Zn2GeTe4 (101) (space group I-42m), 16.0 Å film
functional: WC
calculated min. direct gap: 0.954 eV

gold tin indium selenide (AuSnInSe3) (space group Cmcm)
functional: hybrid DFT (HSE06)
calculated min. direct gap: 1.085 eV

CdCaBaPAs (100) (space group Cmc21), 4.4 Å film
functional: hybrid DFT (HSE06)
calculated min. direct gap: 1.292 eV

Cs2SiH6 (space group P-3m1), (11-20) surface, 5.7 Å film
functional: DFT (r2SCAN)
calculated min. direct gap: 2.379 eV

Ga2In2SSe3 (space group Pm), isolated sheet, 1 layer
functional: HSEsol
calculated min. direct gap: 2.515 eV

KPbP (space group P63mc)
functional: HISS
calculated min. direct gap: 1.119 eV

ordered ZnS0.5Te0.5 (11-20) (space group R3m), 4.0 Å film
functional: HSE06@PBE
calculated min. direct gap: 3.606 eV

Au2Rb2SeTe (010) (space group Amm2), 14.0 Å film
functional: hybrid DFT (HSE06)
remark: doubtful: the cells may differ in a second way, such as a distortion that only some of them made, so their differences needn't come from the stated change
calculated min. direct gap: 2.577 eV

lithium lutetium telluride (LiLuTe2) (space group R-3m)
functional: hybrid DFT (HSE06)
calculated min. direct gap: 3.175 eV
directionally averaged hole effective mass (harmonic mean): 0.354 m₀

rubidium sodium rhodium fluoride (Rb2NaRhF6) (space group Fm-3m), (110) slab, 9.0 Å film
functional: r2SCAN+D3(BJ)
calculated min. direct gap: 1.945 eV

magnesium titanium oxide (MgTi3O6) (space group R-3), (11-20) slab, 5.2 Å film
functional: DFT-LDA
calculated min. direct gap: 0.367 eV

AlGa4P4As (space group I-4m2)
functional: HSE12
calculated min. direct gap: 2.374 eV
directionally averaged hole effective mass (harmonic mean): 0.244 m₀

Ba2SH2 (space group P-3m1), (10-11) surface, 10.2 Å film
functional: hybrid DFT (HSE06)
calculated min. direct gap: 3.115 eV

scandium indium sulfide (ScInS3) (space group P21/m), isolated sheet, 2 layers
functional: r2SCAN+rVV10
calculated min. direct gap: 2.340 eV

GeTe (space group R-3m), isolated sheet, 3 layers
functional: hybrid DFT (HSE06)
calculated min. direct gap: 0.521 eV

copper iridium sulfide (CuIrS2) (space group C2/m), (100) slab, 17.5 Å film
functional: hybrid DFT (HSE06)
calculated min. direct gap: 1.694 eV